Simulation summary

According to MACE-MPA-0 (machine-learned potential), the neutral point defect V_{W} (site 3 of 3) in orthorhombic Mo1 N6 W5 (Pmm2) (24-atom simulation cell, with respect to the elemental phases) has a formation energy E_f of -0.33 eV.

According to DFT-PBE, the neutral point defect V_{As} (site 5 of 5) in orthorhombic Al3 As5 In3 P1 (Pmm2) (24-atom simulation cell, with respect to the elemental phases) has a formation energy E_f of 3.60 eV.

At the SevenNet-l3i5 (machine-learned potential) level, the neutral point defect V_{O} (next to 1 Hf and 1 Zr) in tetragonal Hf1 O8 Zr3 (I4̄2m) (24-atom simulation cell, with respect to the elemental phases) shows a formation energy E_f of 5.99 eV.

At the DFT-r2SCAN level, the neutral point defect Nᵢ in AlB2-type NbB₂ (P6/mmm) (niobium-rich, 24 atoms/cell) shows a formation energy E_f of 4.47 eV.

According to PET-OMAD-S (machine-learned potential), the neutral point defect V_{Al} (next to 6 Al, 3 Nb and 3 Ti) in trigonal Al2 C2 Nb1 Ti3 (P3m1) (32-atom simulation cell, with respect to the elemental phases) has a formation energy E_f of 2.71 eV.

At the DFT-r2SCAN level, the neutral point defect Hᵢ in monoclinic Ge4 Se2 Sn1 Te3 (Cm) (30-atom simulation cell, with respect to the elemental phases) shows a formation energy E_f of 1.51 eV.

At the DFT-PBEsol level, the neutral point defect V_{Hf} in orthorhombic Hf1 O4 Ti1 (P2₁2₁2) (24-atom simulation cell, with respect to the elemental phases) shows a formation energy E_f of 16.96 eV.

At the DFT-PBE level, the neutral point defect Fᵢ in trigonal S (P3₁21) (24-atom simulation cell, with respect to the elemental phases) (remark: doubtful: it includes the strain energy of another functional's geometry) shows a formation energy E_f of -0.67 eV.

According to DFT-PBEsol, the neutral point defect Pd_{Pt} in monoclinic Pd1 Pt1 Te4 (P2₁/c) (24-atom simulation cell, with respect to the elemental phases) has a formation energy E_f of -0.11 eV.

According to MACE-MPA-0+D3(BJ) (machine-learned potential), the neutral point defect V_{Te} in trigonal Te (P3₁21) (27-atom simulation cell, with respect to the elemental phases) (remark: doubtful: it relaxed to a cell whose proportions differ from the given one's by over 8%) has a formation energy E_f of 0.50 eV. When Te (P3121) is measured, the vacancy formation energy is 0.8 eV (single crystal, approximate, from quenched-in acceptor concentration attributed to vacancies, quenching).

According to DFT-PBEsol, the neutral point defect In_{Ga} in trigonal Al2 Ga1 In1 Sb4 (P3m1) (32-atom simulation cell, with respect to the elemental phases) has a formation energy E_f of 0.09 eV.

At the DFT-PBEsol level, the neutral point defect V_{S} (site 2 of 3) in orthorhombic P2 S6 Ti1 (Fdd2) (36-atom simulation cell, with respect to the elemental phases) shows a formation energy E_f of 1.34 eV.

At the SevenNet-0 (machine-learned potential) level, a neutral O interstitial in Cu (Fm-3m) (27-atom cell, from the pure elements) shows a formation energy E_f of 0.28 eV.

According to DFT (LDA), a neutral Se vacancy (site 1 of 3) in WMoSe3Te (P3m1) (24-atom cell, from the pure elements) (remark: doubtful: it includes the strain energy of another functional's geometry) has a formation energy E_f of 3.88 eV.

According to rev-vdW-DF2, the neutral point defect V_{Ge} (site 2 of 2) in trigonal Ge2 Sb1 Sc1 Te5 (P3m1) (36-atom simulation cell, with respect to the elemental phases) has a formation energy E_f of 0.57 eV.

At the DFT (LDA) level, the neutral point defect Inᵢ in tetragonal Cu2 Ga1 In1 Te4 (I4̄) (32-atom simulation cell, with respect to the elemental phases) (remark: doubtful: it includes the strain energy of another functional's geometry) shows a formation energy E_f of 1.46 eV.

At the PBE+D3(BJ) level, the neutral point defect V_{Cd} in cubic spinel CdIn₂O₄ (28-atom simulation cell, with respect to the elemental phases) (remark: doubtful: it includes the strain energy of another functional's geometry) shows a formation energy E_f of 6.08 eV.

According to DFT-r2SCAN, the neutral point defect V_{Os} in orthorhombic OsB₂ (boron-rich, 24 atoms/cell) has a formation energy E_f of 2.58 eV.

According to DFT-r2SCAN, the neutral point defect V_{Al} in orthorhombic Al2 Ru1 (Fddd) (aluminum-rich, 24 atoms/cell) has a formation energy E_f of 3.59 eV.

At the PET-OMat-S (machine-learned potential) level, the neutral point defect V_{Si} (next to 4 Co, 3 Ni and 6 Si) in monoclinic Co1 Ni1 Si2 (P2₁) (32-atom simulation cell, with respect to the elemental phases) shows a formation energy E_f of 0.40 eV.

At the MACE-MPA-0+D3(BJ) (machine-learned potential) level, the neutral point defect V_{P} in a sheet of B1 P1 (phosphorus-rich, 32 atoms/cell) shows a formation energy E_f of 5.37 eV.

At the rev-vdW-DF2 level, a neutral S-on-W antisite (site 1 of 4) in W4SSe7 (P3m1) (36-atom cell, from the pure elements) shows a formation energy E_f of 4.57 eV.

At the DFT-PBE level, the neutral point defect Pt_{Se} (site 1 of 5) in a sheet of Pt4 S1 Se7 (24-atom simulation cell, with respect to the elemental phases) shows a formation energy E_f of 1.98 eV.

At the rev-vdW-DF2 level, the neutral point defect V_{Hf} in trigonal Hf1 Se1 Te1 (P3m1) (27-atom simulation cell, with respect to the elemental phases) shows a formation energy E_f of 4.55 eV.

According to MACE-MPA-0+D3(BJ) (machine-learned potential), the neutral point defect Teᵢ in trigonal Ga2 In2 Se3 Te1 (P3m1) (32-atom simulation cell, with respect to the elemental phases) has a formation energy E_f of 2.32 eV.

According to DFT-r2SCAN, the neutral point defect Cᵢ in rhombohedral C4 Hf5 N1 (R3̄m) (30-atom simulation cell, with respect to the elemental phases) has a formation energy E_f of 4.43 eV.

According to DFT-r2SCAN, the neutral point defect Tiᵢ in trigonal C2 Mo3 P4 Ti3 (P3̄m1) (48-atom simulation cell, with respect to the elemental phases) has a formation energy E_f of 3.32 eV.

At the PBE+D3(BJ) level, the neutral point defect V_{O} in triclinic I2 Nb1 O1 (P1) (32-atom simulation cell, with respect to the elemental phases) shows a formation energy E_f of 5.21 eV.

According to optB88-vdW, the neutral point defect V_{Nb} in hexagonal Mo1 Nb1 S2 Se2 (P6̄m2) (24-atom simulation cell, with respect to the elemental phases) (remark: doubtful: it includes the strain energy of another functional's geometry) has a formation energy E_f of 5.38 eV.

At the DFT (LDA) level, the neutral point defect Cuᵢ in monoclinic Cu1 P2 (P2₁/c) (phosphorus-rich, 24 atoms/cell) (remark: doubtful: it includes the strain energy of another functional's geometry) shows a formation energy E_f of 1.72 eV.

At the DFT-PBE level, the neutral point defect W_{Hf} in cubic Hf1 Ti1 W4 (F4̄3m) (24-atom simulation cell, with respect to the elemental phases) shows a formation energy E_f of 1.61 eV.

According to DFT-PBEsol, a neutral Ta vacancy in TaSi2 (P3212) (27-atom cell, Ta-rich) has a formation energy E_f of 3.61 eV.